Calculated properties

In1 S4 Tl3 in I422, no. 97 by optB86b-vdW (remark: doubtful: the cell and its end members may not have kept one structure) => enthalpy of mixing ΔH$_{mix}$ from the I4/mcm end members TlS and InS 96.17 meV/atom
thallium indium disulfide in I222, no. 23 by PBEsol (remark: doubtful: the cell and its end members may not have kept one structure) => enthalpy of mixing ΔH$_{mix}$ from the I4/mcm end members TlS and InS 1.172 meV/atom